Computed values

* Ru3PtGa4 in R-3m, #166, Ga-site Si (14-fold site), 1-in-16 replacement: GAM D(E) averaged from about 0.4 eV below to about 0.4 eV above EF 0.367 states/eV per atom